- K on Ru's site in amorphous Ru46W28N26, mean over sites: r2SCAN (remark: a learned potential made the glass) net Bader charge of K 0.56 e, atomic volume of K from Bader analysis 12.8 Å³, K magnetic moment 0 μ_B, d_NN of K 2.39 angstrom
- PtAl2 (Fm-3m), K migration by the vacancy mechanism, on Al's site, paired with a vacancy of Al: r2SCAN Bader charge on K at the saddle point 0.71 e, magnetic moment of K at the transition state 0 μ_B, transition-state relaxation volume 9.9 Å³, nearest potassium-platinum distance at the transition state 2.91 angstrom, nearest potassium-aluminum distance at the transition state 3.20 angstrom
- tantalum nitride (P-6m2), K(Ta) center: r2SCAN (remark: a structure wasn't relaxed in its final electronic state) K Bader charge 0.55 e, local magnetic moment on K 0.06 μ_B, relaxation volume 6.4 Å³, shortest K-N interatomic distance 2.39 angstrom, shortest K-Ta interatomic distance 2.87 angstrom
- IrSi (Pnma), K migration by the vacancy mechanism, on Si's site, paired with a vacancy of Si, axes b < a < c: r2SCAN Bader charge on K at the saddle point 0.61 e, magnetic moment of K at the transition state 0 μ_B, transition-state relaxation volume 11.5 Å³, nearest potassium-iridium distance at the transition state 2.55 angstrom, nearest potassium-silicon distance at the transition state 2.82 angstrom
- potassium interstitial in amorphous TiN, largest-void insertion with ionic relaxation, mean of the per-site values: r2SCAN (remark: a learned potential made the glass) Bader charge of K at the saddle point of the lowest-barrier hop 0.61 e, atomic volume of K from Bader analysis, saddle point of the easiest hop 14.1 Å³, K magmom at the transition state of the easiest hop 0 μ_B, distance from K to its nearest atom at the easiest hop's saddle 2.42 angstrom
- Al3Ni2 (P-3m1), K(Ni) center: r2SCAN K Bader charge 0.46 e, local magnetic moment on K 0 μ_B, relaxation volume 23.0 Å³, shortest K-Al interatomic distance 2.42 angstrom, shortest K-Ni interatomic distance 3.05 angstrom